Calculated properties

r2SCAN meta-GGA predicts that the complex formed by boron incorporated on the magnesium sublattice and boron incorporated on the magnesium sublattice (B<sub>Mg</sub>–B<sub>Mg</sub>) in B1 MgO (net charge 0 e) (remark: such values missed their lab check, which had only other elements; the frozen core may make Mg's shifts 10 to 20% too large) has an initial-state E<sub>B</sub>(defective) − E<sub>B</sub>(pristine) for Mg 2p, averaged over 2 atoms 2.7 Å from the defect center of -0.15 eV and an initial-state E<sub>B</sub>(defective) − E<sub>B</sub>(pristine) for Mg 2p, averaged over 2 atoms 3.3 Å from the defect center of -0.17 eV.